Simulation summary

the gas-phase protolysis PtF6 + N2H4 → Pt(NH2NH)F5 + HF / ωB97X-D3(BJ) (remark: a species has a lower, rearranged form) / new Pt–N bond length in the first product 2.01 Å / MBO of the newly formed Pt–N bond in product 1 0.68 / Hirshfeld partial charge on the Pt atom of the first product 0.88 e